Formula  Symmetry  Theory  Root-mean-square Fermi velocity [10⁵ m/s]  Plasma frequency along a [eV]  Plasma frequency along b [eV]  Plasma frequency along c [eV]
Cr3Ni12Zn  No. 123  r²SCAN  1.93  3.31  3.31  1.69
Ta2NiRh5  No. 55  r²SCAN  3.56  3.98  3.76  3.85
Fe2Co3Si  No. 65  r²SCAN  6.37  5.20  5.23  5.21
TcNi  P4/mmm  r²SCAN  4.55  5.85  5.85  8.60
TiCu3Al2  No. 194  r²SCAN  3.52  3.71  3.71  3.06
Fe9Co7  No. 221  r²SCAN  9.35  6.38  6.38  6.38
gamma′-Cu3Al  -  r²SCAN  9.85  8.94  7.36  7.75
Sr2CuAl7  No. 115  r²SCAN  7.44  4.88  4.88  1.93
LaIr3Ge2  No. 74  r²SCAN  6.07  4.61  2.10  1.99
cubic Laves phase CaIr2  -  r²SCAN  4.08  3.76  3.76  3.76
Co2Al3  No. 139  r²SCAN  5.06  4.43  4.43  1.48
ScTa2Al4  No. 139  r²SCAN  5.49  3.82  3.82  4.10
LaAl5  No. 191  r²SCAN  7.34  5.67  5.67  6.28
MnCoAl5  No. 123  r²SCAN  7.30  5.21  5.21  4.96
CaRh  No. 221  r²SCAN  7.42  6.31  6.31  6.31
Heusler Co2TiSi  -  r²SCAN  4.48  2.99  2.99  2.99
Rh3Cu2  No. 166  r²SCAN  4.25  6.94  6.94  5.20
Co2ZnSi  No. 123  r²SCAN  5.50  4.11  4.11  4.33
NbFeAl  No. 38  r²SCAN  2.02  1.94  1.98  2.18
CaNi3  No. 166  r²SCAN  2.76  3.28  3.28  2.69
NiAs-type CuSn  -  r²SCAN  12.37  8.59  8.59  7.28
Ni3RhSi4  No. 6  r²SCAN  5.93  4.76  4.73  2.97
fcc copper  -  r²SCAN  11.48  9.25  9.25  9.25
CaTi4Rh5  No. 123  r²SCAN  2.72  3.52  3.52  1.53
Cu15Al4Ge  No. 123  r²SCAN  9.66  7.76  7.76  6.90
HfCu2Al5  No. 139  r²SCAN  8.05  6.09  6.09  3.91
Ni3Ir2  R-3m  r²SCAN  4.36  6.95  6.95  4.95
NiPtAl2  No. 123  r²SCAN  8.41  7.29  7.29  6.70
HfAl2  No. 227  r²SCAN  3.73  2.23  2.23  2.23
NbRh  No. 123  r²SCAN  6.72  7.62  7.62  7.81
PaFeAl  No. 189  r²SCAN  2.20  2.21  2.21  3.14
Tm4Ir7Ge6  No. 229  r²SCAN  3.86  2.63  2.63  2.63